DFT results

Q: What does G₀W₀@r2SCAN give for orthorhombic Ga₂MgGeN₄ (Pmn2₁)?
A: The theoretical excess of the least direct gap over the band gap by G0W0, before the exciton is 0.00 eV.